DFT results

Compound & Space group & System & Functional & Remark & Result \\
\hline
monoclinic HfO2 & P21/c & C on O's site next to interstitial H, on the O site with 3 Hf neighbours at a mean 2.08 Å, net spin 0 μB at charge +3 and 1 μB at charge +2, in a metastable form at charge +3 & hybrid DFT (HSE06) & it has rearranged away from the named sites; one charge is never the lowest (negative U) & mass-weighted structural difference ΔQ = (Σ m_i ΔR_i²)^½ between charge states +3 and +2 5.67 amu^½ Å; largest shift in atomic position between the relaxed +3 and +2 charge states 0.77 Å \\
alpha-quartz silica & P3₂21 & Pb-for-Si substitution, spin state with total moment 0 μB for defect charge 0 and 1 μB for defect charge -1 & hybrid DFT (HSE06) & - & mass-weighted structural difference ΔQ = (Σ m_i ΔR_i²)^½ between charge states 0 and -1 5.24 amu^½ Å; largest shift in atomic position between the relaxed 0 and -1 charge states 0.51 Å \\
monoclinic IGZO & P2/m & P-for-O substitution, cation-ordered structure, O site coordinated by 2 Ga + 2 Zn, average distance 2.03 Å, total magnetic moment 0 μB for q = +1 and 1 μB for q = 0, metastable configuration for q = +1 & hybrid DFT (HSE06) & one charge is never the lowest (negative U) & mass-weighted structural difference ΔQ = (Σ m_i ΔR_i²)^½ between charge states +1 and 0 8.37 amu^½ Å; largest shift in atomic position between the relaxed +1 and 0 charge states 0.66 Å \\
V_O centre in the near-interface region of the SiO₂/4H-SiC(112̄0) system & - & at a depth of 4.0 Å in amorphous SiO₂ from interface 2, 2-fold coordinated by Si & hybrid DFT (HSE06) & one site in one model; a metastable level; not converged with the cell's size; this method missed its lab check; includes rebonding & mass-weighted atomic displacement on charge capture or emission, ΔQ (+1/0) 16.8 amu^½ Å \\
diamond cubic silicon & Fd3̄m & interstitial Cu atom, spin state with total moment 0 μB for defect charge +1 and 1 μB for defect charge 0 & HISS & depends on the cell's size & mass-weighted structural difference ΔQ = (Σ m_i ΔR_i²)^½ between charge states +1 and 0 0.23 amu^½ Å; largest shift in atomic position between the relaxed +1 and 0 charge states 0.01 Å \\
β-Si3N4 & P63/m & Ti on Si's site, net spin 1 μB at charge -1 and 2 μB at charge -2 & DFT (r2SCAN) & - & mass-weighted structural difference ΔQ = (Σ m_i ΔR_i²)^½ between charge states -1 and -2 1.64 amu^½ Å; largest shift in atomic position between the relaxed -1 and -2 charge states 0.18 Å \\
4H-SiC & P63mc & Au on Si's site, on the hexagonal site of Si, net spin 3 μB at charge 0 and 2 μB at charge -1 & hybrid DFT (HSE06) & - & mass-weighted structural difference ΔQ = (Σ m_i ΔR_i²)^½ between charge states 0 and -1 1.07 amu^½ Å; largest shift in atomic position between the relaxed 0 and -1 charge states 0.06 Å \\
interstitial H near the interface of amorphous Hf0.5Zr0.5O2 on amorphous SiO2 & - & 0.1 Å into the amorphous Hf0.5Zr0.5O2 from interface 1, bonded to 1 O at charge +1, bonded to 1 Hf at charge -1 & hybrid DFT (HSE06) & one site in one model; one charge is only metastable; its depth differs with its charge; this method missed its lab check; includes rebonding & mass-weighted atomic displacement on charge capture or emission, ΔQ (+1/0) 5.4 amu^½ Å \\
monoclinic zirconium dioxide & - & Os-for-Zr substitution, spin state with total moment 2 μB for defect charge 0 and 1 μB for defect charge -1 & DD-r2SCAN & - & mass-weighted structural difference ΔQ = (Σ m_i ΔR_i²)^½ between charge states 0 and -1 1.51 amu^½ Å; largest shift in atomic position between the relaxed 0 and -1 charge states 0.15 Å \\
wurtzite gallium nitride & - & Ru-for-Ga substitution, total magnetization (μB): 3 for q = 0, 4 for q = -1, metastable minimum for q = 0 & hybrid DFT (HSE06) & a lower electronic state was found; the spin is unsure & mass-weighted structural difference ΔQ = (Σ m_i ΔR_i²)^½ between charge states 0 and -1 3.13 amu^½ Å; largest shift in atomic position between the relaxed 0 and -1 charge states 0.24 Å \\
V_N near the interfaces of Si₃N₄ on polar-terminated Al₀.₂₅Ga₀.₇₅N & - & interface 2, Al₀.₂₅Ga₀.₇₅N (0001̄) (N face)/amorphous Si₃N₄, d = 3.7 Å into the Si₃N₄, site bonded to 3 Si atoms & hybrid DFT (HSE06) & one site in one model; a metastable level; includes a wider rearrangement of the stack; the carrier is trapped on other atoms nearby; not converged with the cell's size; this method missed its lab check; includes rebonding & mass-weighted atomic displacement on charge capture or emission, ΔQ (+1/0) 13.1 amu^½ Å \\
monoclinic gallium(III) oxide & - & Cu-for-Ga substitution, Ga site in a shell of 6 O, mean radius 2.00 Å, charge states 0 and -1 with net moments of 2 μB and 1 μB respectively & HISS & - & mass-weighted structural difference ΔQ = (Σ m_i ΔR_i²)^½ between charge states 0 and -1 1.85 amu^½ Å; largest shift in atomic position between the relaxed 0 and -1 charge states 0.18 Å \\